crystal  symmetry  system  method  remark  result
polar orthorhombic ZrO2 (space group Pca2_1) with 12.5% of the cations replaced by In and 12.5% by Nb  -  zero external stress, random alloy modelled by one Zr24In4Nb4O64 SQS  r2SCAN+rVV10  -  volume per cation site 33.75 Å³; avg. polar displacement of anions vs. ideal fluorite lattice sites 0.282 angstrom
a-InGaZnO4 model prepared by cooling at 270 K/ps  -  O atom (bonded to 2 In, 1 Ga and 1 Zn at 1.98 to 2.34 Å), melt-quench model no. 6, without defects  LAK on r2SCAN geometries  such values missed their lab check; a learned potential made the glass  ¹⁷O QCC (C_Q) 1.33 MHz
an isolated pair of neutral O and Os atoms  -  lowest electronic state found, relative to the separate atoms  scalar-relativistic LDA  not checked against measurements  interatomic potential energy U(r) at r = 0.2 Å 9479.6 eV; interatomic potential energy U(r) at r = 0.25 Å 5821.3 eV; interatomic potential energy U(r) at r = 0.3 Å 3770.8 eV; interatomic potential energy U(r) at r = 0.35 Å 2511.2 eV; interatomic potential energy U(r) at r = 0.4 Å 1729.2 eV; interatomic potential energy U(r) at r = 0.45 Å 1228.0 eV
NiAl (nickel monoaluminide)  Pm-3m  V_Al–B complex  r2SCAN  not checked against measurements; the lone vacancy reconstructs, with one Ni atom moved from its own site to a site of Al  log10 of the vacancy concentration per host atom required to trap 50% of the B at 100 °C -39.9; log10 of the vacancy concentration per host atom required to trap 50% of the B at 400 °C -22.2; log10 of the vacancy concentration per host atom required to trap 50% of the B at 800 °C -14.0
a-HfO2 (6.7 OH/nm²)  -  reaction O-H* + Hf(NEtMe)4 → O-Hf(NEtMe)3* + HNEtMe (Hf(NEtMe)4 = tetrakis(ethylmethylamido)hafnium) at a full inhibitor layer of (dimethylamino)trimethylsilane (bound by SiMe3(NMe2) + H* → SiC3H9* + C2H7N; 2.5 per nm²), less one molecule per cell,, 1.19 nm² supercell  ωB97M-V//r2SCAN+rVV10  not checked against measurements; one patch of a glass that a learned potential made; the top may be a constrained point on the way into the layer  energy of the transition state with respect to the separated reactants -0.90 eV; ΔE_TS = E_TS(with inhibitor) − E_TS(without inhibitor), best site on each surface 1.35 eV
single Co adatom on 1 ML pseudomorphic Cu/Ru(0001)  -  -  transition-state theory on RPBE with r2SCAN+rVV10's prefactor  not checked against measurements; the added element's arrangement is assumed; only a scale, as the barrier is under 3 kT  hopping rate per path in the easiest direction at 25 °C 1.3e+11 s⁻¹; hopping rate per path in the easiest direction at 100 °C 2.3e+11 s⁻¹; hopping rate per path in the easiest direction at 250 °C 4.6e+11 s⁻¹; hopping rate per path in the easiest direction at 400 °C 6.7e+11 s⁻¹
the reaction Ti(CH3CH(CH2)CH3)Cl3* + H* → TiCl3* + CH3CH(CH3)CH3* on Al-terminated Al3Ti(110)  -  -  optB88-vdW//rev-vdW-DF2  this method puts whole depositions too far uphill  reaction energy at infinite separation of the adsorbed species -0.31 eV
β-Ga2O3 (C2/m) containing Cl_O defects at 9.5×10²⁰ cm⁻³ (1.67% of all O sites)  -  periodic array of neutral dopants, site beside 3 Ga (1 of them tetrahedral), at the undoped r2SCAN lattice, no spin-orbit coupling  TASK on r2SCAN geometries  the same calculation in HSE06 missed its lab check  computed doping-induced band gap change between the host-like band edges -0.030 eV
Rh(C2H5)F5* + H* -> RhF5* + C2H6* on Al/Rh-terminated RhAl (110)  -  -  harmonic transition-state theory on r2SCAN+rVV10//rev-vdW-DF2  the same calculation in rev-vdW-DF2 missed its lab check on barriers; the program warned about an electronic state; only an estimate, as no saddle converged; a reactant or product has no intact minimum  log10 of the reverse rate constant in s⁻¹ at 300 °C, per site at unit coverages -14.3
As3Sn4  R-3m  r2SCAN-relaxed structure  PBEsol + Boltzmann transport with a constant relaxation time  the same calculation in r2SCAN missed its lab check on Hall coefficients for a constant mean free path; without dispersion, so weakly bound layers or chains may lie too far apart; the mean Hall coefficient's sign depends on the scattering that is assumed  ordinary low-field Hall coefficient R_H for B ∥ a at 295 K (negative for electrons) -1.83 ×10⁻¹⁰ m³/C; weak-field ordinary Hall constant at 295 K for a c-axis field (positive if hole-like) -3.09 ×10⁻¹⁰ m³/C; directional mean of the ordinary Hall coefficient for ω_cτ ≪ 1 at 295 K (R_H < 0 for electrons) -2.25 ×10⁻¹⁰ m³/C
cassiterite (tin dioxide)  -  C_Sn, Δμ_i = 0 for all elements, relative to the elemental phases  rev-vdW-DF2 with HSE06 band edges  not checked against measurements  defect formation energy with E_F halfway between the VBM and CBM 5.06 eV; lowest-formation-energy charge state at midgap 0.00 e
the aqueous cleavage of the Sc-O bond of Sc(OH)2(H2O)-OSc(OH)2(H2O) (a cluster model of Sc2O3) by HF2⁻  -  3 further explicit waters, etchant at 1 mol/L, a path on which the metal first binds the new group  ωB97M-V/SMD//B3LYP-D4  this method missed its lab check; includes the metal's uptake of water; the metal may hold too few waters; forms with a further bridge, which can be much lower, were left out  electronic energy of the reactant complex relative to the isolated reactants -149.7 kJ/mol; TS1 electronic energy relative to the free reactants (Sc-F bond forms) -133.5 kJ/mol; electronic energy of intermediate I1 (bond retained, non-aqua ligand newly attached to the metal) measured from the separated-reactant limit -214.6 kJ/mol; electronic energy of transition state 2, where the scandium–fluorine bond forms, relative to infinitely separated reactants -170.5 kJ/mol; electronic energy, with respect to the isolated reactants, of the second intermediate with the bond unbroken and a new group other than H2O bound to the metal centre -238.8 kJ/mol; relative electronic energy of TS3 (transfer of 2 H, separated reactants = 0) -181.2 kJ/mol
one Re atom on a free-standing 1H-MoS2 sheet missing one complete MoS_6 trigonal prism  -  -  RPBE on r2SCAN+rVV10 geometries  the same calculation in r2SCAN+rVV10 missed its lab check; includes a lasting relaxation of the sheet; the empty opening is metastable; a lower state that displaces an atom of the sheet isn't counted  energy change from an adatom on the pristine sheet to the most stable site -6.31 eV
Al7BN8  Cm  Sn_B, ordered alloy, chemical potentials referenced to the elemental phases  rev-vdW-DF2 with HSE06 band edges  not converged with the cell's size; not checked against measurements  defect formation energy with E_F halfway between the VBM and CBM 1.61 eV; lowest-formation-energy charge state at midgap 1 e
the reaction MoO(C2H5)F3* + H* → MoOF3* + C2H6* on Mo(110)  -  -  RPBE//rev-vdW-DF2  -  energy barrier measured from the isolated adsorbed reactants 0.98 eV
α-cristobalite SiO2(101) with 2.4 OSiMe3 and 2.4 OH per nm²  -  O atom (in a molecule with no bond to the surface; bonded to C; accepting an H bond from O) of intact adsorbed HCOOH, coverage 0.61 per nm²  PBEsol ΔSCF on r2SCAN+rVV10 geometries  its lab check passed, but had no case like this; one of several forms of this termination; at best metastable, as a reacted form is lower  O 1s binding energy (referenced to the vacuum level of the adsorbate-free surface, calibrated to one measured line) 537.52 eV; O 1s BE shift from the substrate signal 0.30 eV
bare TiN(100)  -  reaction [C4H7O]* + Mo(PhEt)2 → [C4H7O]Mo(PhEt)* + PhEt (Mo(PhEt)2 = bis(ethylbenzene)molybdenum) at a full inhibitor layer of butanal (bound by butanal → C4H7O* + ½ H2; 5.6 per nm²), 1.78 nm² cell  optB88-vdW//r2SCAN+rVV10  not checked against measurements; a higher saddle may lie on the way; from a constrained structure, not a true saddle; its electronic state is in doubt  activation energy E_a referenced to the adsorbed state 4.77 eV
C10H16N2O8 dissolved in water  -  singlet, protonated at amine N ×2 and carboxyl O ×2; ligand, in any protonation state: ethylenediaminetetraacetate  ωB97M-V/SMD//B3LYP-D4 with no outer waters  -  most negative donor atom charge (IAO) -0.73 e; max q_IAO(H) 0.439 e
cleavage of the BCl2–F bond in gas-phase BFCl2  -  -  B2GP-PLYP-D3(BJ)//ωB97X-D3(BJ)  not checked against measurements  bond strength (BDE, 0 K) 7.03 eV
amorphous ternary oxide containing indium and zinc in a mole ratio of 1 to 3  -  O atom (bonded to 4 Zn; 3.42 Å from the defect) at an O vacancy holding one H (charge +1; as H on metal; the missing O was bonded to 1 In and 3 Zn; nearest metals Zn at 1.9 Å, In at 2.1 Å, Zn at 2.3 Å, Zn at 2.8 Å and Zn at 3.2 Å)  r2SCAN  not checked against measurements; a learned potential made the glass; without the cell's charged background, about 0.2 eV higher per unit of positive charge; with the core hole its sign may differ  initial-state chemical shift of the O 1s binding energy from its mean in the defect-free film 0.17 eV; initial-state contribution to the O 1s binding energy shift, referenced to the same atom with no defect present 0.25 eV
amorphous MoO3 with 4.1 OH per nm² (a model of molybdenum's native oxide)  -  reaction O-H* + MoO2Br2 → O-MoOBr2(OH)*, 1.46 nm² cell  HSE06-D3(BJ)//r2SCAN+rVV10  not checked against measurements; one patch of a glass that a learned potential made  E(adsorbed products) − E(separated reactants) -0.86 eV
a-HfO2/a-InGaZnO4 stack  -  Zn atom (bonded to 3 O at 1.91 to 1.99 Å; 2.9 Å into the amorphous InGaZnO4 from the interface) in a stack  HSE06 ΔSCF  atoms' shifts narrowly missed their lab check; one small model of the interface  Zn 2p BE shift (reference: mean peak position inside the amorphous InGaZnO4 film) -0.07 eV
clean Cu(111)  -  reaction [C5H7O2]* + HfCp(NMe2)3 → NMe2* + [C5H7O2]Hf(C5H5)(NMe2)2* (HfCp(NMe2)3 = (cyclopentadienyl)tris(dimethylamido)hafnium) at a full inhibitor layer of acetylacetone (enol) (bound by Hacac → C5H7O2* + ½ H2; 2.7 per nm²), less one molecule per cell,, 1.48 nm² supercell, gas pressure 10 Pa  transition-state theory on optB88-vdW//r2SCAN+rVV10  not checked against measurements; an unconfirmed saddle; with estimated vibrations  Arrhenius activation energy E_a with the adsorbed state as initial state, T = 250 °C 0.85 eV; log10 of the first-order rate constant for reaction of the adsorbed species, in s⁻¹, at 250 °C 1.6; log10(r_fwd / s⁻¹) per site at 250 °C, reverse reaction neglected -1.9
CH2CHCCH* → CHCHCCH* + H* on the Al-terminated θ-CuAl2(001) surface  -  -  RPBE//rev-vdW-DF2  -  activation barrier relative to the adsorbed reactant 0.97 eV; transition-state level on the energy profile, with the gas-phase reactant as zero -0.83 eV